## Li2CN2 (space group I4/mmm), +1.8% shear strain between [100] and [001]
HSE06@PBE results
calculated band gap: 4.83 eV

## anatase TiO2 (space group I41/amd)
DFT-LDA results
calculated band gap: 2.12 eV
experiment: band gap 3.3 eV (anatase, approximate value)